{"formula": "Ti₆Pb₂O", "sg": "P3̄m1", "xc": "DFT-r2SCAN", "density [g/cm^3]": 7.97, "formation energy ΔEcp relative to the most competing phases [meV per atom]": -4, "cohesive energy [eV atom⁻¹]": 4.83, "electronic DOS g(EF) [per eV per atom]": 0.77}